DFT results

- U(BH₄)₄ (Cmcm): r2SCAN+rVV10 net moment μ_net of the free-standing layer 2 μB per formula unit, monolayer thickness excluding van der Waals radii 7.18 Å, stacking period per layer in the parent crystal 5.80 Å, nearest atom-pair distance across the interlayer gap 2.45 Å
- CrTeBr (P3m1): r2SCAN+rVV10 net moment μ_net of the free-standing layer 3 μB per formula unit, monolayer thickness excluding van der Waals radii 3.08 Å, monolayer strain on release from the crystal -0.2 %, stacking period per layer in the parent crystal 6.48 Å, nearest atom-pair distance across the interlayer gap 4.05 Å
- MnTaS₄ (Pmn2₁): r2SCAN+rVV10 net moment μ_net of the free-standing layer 2.93 μB per formula unit, monolayer thickness excluding van der Waals radii 3.16 Å, monolayer strain on release from the crystal 0.0 %, stacking period per layer in the parent crystal 5.86 Å, nearest atom-pair distance across the interlayer gap 3.40 Å
- Np₂O₂IBr (P4mm): r2SCAN+rVV10 net moment μ_net of the free-standing layer 8 μB per formula unit, monolayer thickness excluding van der Waals radii 5.87 Å, stacking period per layer in the parent crystal 8.41 Å, nearest atom-pair distance across the interlayer gap 3.90 Å
- chromium ditelluride (P6₃mc): r2SCAN+rVV10 net moment μ_net of the free-standing layer 2.5 μB per formula unit, monolayer thickness excluding van der Waals radii 3.36 Å, stacking period per layer in the parent crystal 6.30 Å, nearest atom-pair distance across the interlayer gap 3.86 Å
- BaSrPdGa (R3m): r2SCAN+rVV10 net moment μ_net of the free-standing layer 0.45 μB per formula unit, monolayer thickness excluding van der Waals radii 3.99 Å, monolayer strain on release from the crystal 1.0 %, stacking period per layer in the parent crystal 8.23 Å, nearest atom-pair distance across the interlayer gap 4.82 Å
- Cr2AsTe6 (P-31m): r2SCAN+rVV10 net moment μ_net of the free-standing layer 4.82 μB per formula unit, monolayer thickness excluding van der Waals radii 3.28 Å, monolayer strain on release from the crystal -6.2 %, stacking period per layer in the parent crystal 5.57 Å, nearest atom-pair distance across the interlayer gap 3.34 Å
- chromium oxybromide (Pmmn): r2SCAN+U+rVV10 net moment μ_net of the free-standing layer 3 μB per formula unit, monolayer thickness excluding van der Waals radii 5.34 Å, monolayer strain on release from the crystal 0.0 %, stacking period per layer in the parent crystal 8.22 Å, nearest atom-pair distance across the interlayer gap 3.84 Å
- Y₄C₂Se (R-3m): r2SCAN+rVV10 net moment μ_net of the free-standing layer 1.58 μB per formula unit, monolayer thickness excluding van der Waals radii 9.15 Å, monolayer strain on release from the crystal 0.0 %, stacking period per layer in the parent crystal 12.81 Å, nearest atom-pair distance across the interlayer gap 4.20 Å
- MnCrS4 (C2/m): r2SCAN+rVV10 net moment μ_net of the free-standing layer 5.15 μB per formula unit, monolayer thickness excluding van der Waals radii 2.74 Å, stacking period per layer in the parent crystal 5.33 Å, nearest atom-pair distance across the interlayer gap 3.31 Å
- NaPu3Br8 (R-3m): r2SCAN+rVV10 net moment μ_net of the free-standing layer 17 μB per formula unit, monolayer thickness excluding van der Waals radii 3.31 Å, monolayer strain on release from the crystal -1.1 %, stacking period per layer in the parent crystal 6.09 Å, nearest atom-pair distance across the interlayer gap 3.87 Å
- CaEuI₄ (P2/m): r2SCAN+rVV10 net moment μ_net of the free-standing layer 7 μB per formula unit, monolayer thickness excluding van der Waals radii 3.63 Å, monolayer strain on release from the crystal 0.0 %, stacking period per layer in the parent crystal 7.01 Å, nearest atom-pair distance across the interlayer gap 4.22 Å
- MnAsTe₄ (P2/m): r2SCAN+rVV10 net moment μ_net of the free-standing layer 2.71 μB per formula unit, monolayer thickness excluding van der Waals radii 3.32 Å, stacking period per layer in the parent crystal 6.32 Å, nearest atom-pair distance across the interlayer gap 3.56 Å
- CaCe₂Br₆ (C2/m): r2SCAN+rVV10 net moment μ_net of the free-standing layer 4 μB per formula unit, monolayer thickness excluding van der Waals radii 4.11 Å, stacking period per layer in the parent crystal 6.64 Å, nearest atom-pair distance across the interlayer gap 3.83 Å
- CrTi2Se6 (C2/m): r2SCAN+rVV10 net moment μ_net of the free-standing layer 2.6 μB per formula unit, monolayer thickness excluding van der Waals radii 3.09 Å, monolayer strain on release from the crystal -0.3 %, stacking period per layer in the parent crystal 6.27 Å, nearest atom-pair distance across the interlayer gap 3.75 Å
- Ti₃VSe₈ (R-3m): r2SCAN+rVV10 net moment μ_net of the free-standing layer 1.25 μB per formula unit, monolayer thickness excluding van der Waals radii 3.09 Å, monolayer strain on release from the crystal 0.0 %, stacking period per layer in the parent crystal 6.30 Å, nearest atom-pair distance across the interlayer gap 3.80 Å
- PuIBr (C2/m): r2SCAN+rVV10 net moment μ_net of the free-standing layer 6 μB per formula unit, monolayer thickness excluding van der Waals radii 4.26 Å, monolayer strain on release from the crystal -0.3 %, stacking period per layer in the parent crystal 7.14 Å, nearest atom-pair distance across the interlayer gap 3.99 Å
- InVI₄ (C2/m): r2SCAN+U+rVV10 net moment μ_net of the free-standing layer 2.29 μB per formula unit, monolayer thickness excluding van der Waals radii 3.45 Å, monolayer strain on release from the crystal 0.0 %, stacking period per layer in the parent crystal 6.75 Å, nearest atom-pair distance across the interlayer gap 4.19 Å
- Ba4PtP (P2/m): r2SCAN+rVV10 net moment μ_net of the free-standing layer 0.25 μB per formula unit, monolayer thickness excluding van der Waals radii 3.33 Å, stacking period per layer in the parent crystal 7.80 Å, nearest atom-pair distance across the interlayer gap 5.12 Å
- FeTaTe4 (Pmn21): r2SCAN+rVV10 net moment μ_net of the free-standing layer 0.87 μB per formula unit, monolayer thickness excluding van der Waals radii 3.98 Å, monolayer strain on release from the crystal -0.7 %, stacking period per layer in the parent crystal 6.70 Å, nearest atom-pair distance across the interlayer gap 3.81 Å
- SrMn₃Br₈ (R-3m): r2SCAN+U+rVV10 net moment μ_net of the free-standing layer 15 μB per formula unit, monolayer thickness excluding van der Waals radii 3.12 Å, monolayer strain on release from the crystal -0.2 %, stacking period per layer in the parent crystal 6.25 Å, nearest atom-pair distance across the interlayer gap 3.82 Å
- Ti₃SIBr₆ (P3m1): r2SCAN+U+rVV10 net moment μ_net of the free-standing layer 3 μB per formula unit, monolayer thickness excluding van der Waals radii 3.24 Å, stacking period per layer in the parent crystal 6.30 Å, nearest atom-pair distance across the interlayer gap 3.79 Å
- MgMnCl₆ (C2): r2SCAN+U+rVV10 net moment μ_net of the free-standing layer 3 μB per formula unit, monolayer thickness excluding van der Waals radii 2.68 Å, stacking period per layer in the parent crystal 5.74 Å, nearest atom-pair distance across the interlayer gap 3.56 Å
- Fe(SO₄)₂ (C2/m): r2SCAN+U+rVV10 net moment μ_net of the free-standing layer 6 μB per formula unit, monolayer thickness excluding van der Waals radii 5.68 Å, stacking period per layer in the parent crystal 6.11 Å, nearest atom-pair distance across the interlayer gap 2.72 Å
- C₇H₆N₄NiS₂ (P2₁/c): r2SCAN+rVV10 net moment μ_net of the free-standing layer 0.00 μB per formula unit, monolayer thickness excluding van der Waals radii 6.61 Å, stacking period per layer in the parent crystal 6.66 Å, nearest atom-pair distance across the interlayer gap 2.75 Å
- Co₃TeO₈ (R-3m): r2SCAN+U+rVV10 net moment μ_net of the free-standing layer 1 μB per formula unit, monolayer thickness excluding van der Waals radii 1.97 Å, monolayer strain on release from the crystal 0.0 %, stacking period per layer in the parent crystal 4.42 Å, nearest atom-pair distance across the interlayer gap 2.96 Å
- BaSrNiGa (R3m): r2SCAN+rVV10 net moment μ_net of the free-standing layer 0.35 μB per formula unit, monolayer thickness excluding van der Waals radii 4.02 Å, monolayer strain on release from the crystal 1.8 %, stacking period per layer in the parent crystal 8.47 Å, nearest atom-pair distance across the interlayer gap 4.87 Å
- YNpCl₆ (C2): r2SCAN+rVV10 net moment μ_net of the free-standing layer 4 μB per formula unit, monolayer thickness excluding van der Waals radii 3.02 Å, stacking period per layer in the parent crystal 5.82 Å, nearest atom-pair distance across the interlayer gap 3.65 Å
- Ag₃SbBr₈ (R-3m): r2SCAN+rVV10 net moment μ_net of the free-standing layer 2 μB per formula unit, monolayer thickness excluding van der Waals radii 3.29 Å, stacking period per layer in the parent crystal 6.12 Å, nearest atom-pair distance across the interlayer gap 3.70 Å
- MnAlCl₆ (C2): r2SCAN+U+rVV10 net moment μ_net of the free-standing layer 4 μB per formula unit, monolayer thickness excluding van der Waals radii 2.79 Å, monolayer strain on release from the crystal 0.0 %, stacking period per layer in the parent crystal 5.80 Å, nearest atom-pair distance across the interlayer gap 3.60 Å
- chromium(III) oxychloride (Pmmn): r2SCAN+U+rVV10 net moment μ_net of the free-standing layer 3 μB per formula unit, monolayer thickness excluding van der Waals radii 5.07 Å, monolayer strain on release from the crystal 0.0 %, stacking period per layer in the parent crystal 7.71 Å, nearest atom-pair distance across the interlayer gap 3.64 Å
- SrLaRh (R-3m): r2SCAN+rVV10 net moment μ_net of the free-standing layer 0.26 μB per formula unit, monolayer thickness excluding van der Waals radii 3.11 Å, monolayer strain on release from the crystal 1.0 %, stacking period per layer in the parent crystal 6.87 Å, nearest atom-pair distance across the interlayer gap 4.31 Å